Calculated properties

1. IrO7Pr3 (space group Cmcm, no. 63): r²SCAN Ir-site m_spin magnitude (incl. SOC, excl. 4f moments) 0.75 Bohr magnetons
2. AlPtZr (space group P-62m, no. 189): r²SCAN mean interband ε″ (800–2500 nm) 33